Task: estimate the LDA result for a neutral oxygen vacancy (V_O) (next to 2 Si) in ordered Ge0.5Si0.5O2 (space group P2221) (24-atom simulation cell, with respect to the elemental phases) (remark: doubtful: it includes the strain energy of another functional's geometry).
Answer: formation energy 5.68 eV